First-principles data

r2SCAN with spin–orbit coupling run on Co3FeHf4 in I4/mmm, #139 finished: magnetic anisotropy constant K = -0.11 MJ/m³, magnetic anisotropy ΔE = -0.022 meV per magnetic atom
r2SCAN with spin–orbit coupling run on MnSbO2At in P21/m finished: magnetic anisotropy constant K = 0.17 MJ/m³, magnetic anisotropy ΔE = 0.12 meV per magnetic atom
r²SCAN run on VIrGa in Cmcm, 193Ir Mössbauer spectrum finished: Ir Mössbauer ΔEQ = -0.81 mm/s, EFG Vzz (Ir) = -5.06 ×10²¹ V/m², ηQ(Ir) = 0.49
r²SCAN run on Ba8PdAs2 in C2/m finished: EFG Vzz (As) = -2.38 ×10²¹ V/m², ηQ(As) = 0.19, size of the As NMR quadrupolar coupling CQ = 17.9 MHz, max. NQR freq. (As) = 9.01 MHz
r2SCAN with spin–orbit coupling run on Pd2IrCr in P4/mmm, #123 finished: orbital magnetic moment of chromium with spins along the a axis = 0.016 μ_B
DD-RSH-CAM run on MgB2C2 in Cmce, #64, native boron interstitial (remark: further charges may be stable) finished: (2−/−) CTL above the VBM = 1.71 eV, (2−/−) CTL below the CBM = 0.27 eV
r2SCAN+U run on Sr3Fe2IrO9 in P-3m1 finished: EFG Vzz (Ir) = 0.84 ×10²¹ V/m², ηQ(Ir) = 0.00, size of the Ir NMR quadrupolar coupling CQ = 16.5 MHz, max. NQR freq. (Ir) = 8.25 MHz
HSE06 with spin–orbit coupling run on InBi3Se6 in R3m, #160 finished: S_undoped(300 K) = -174 μV K⁻¹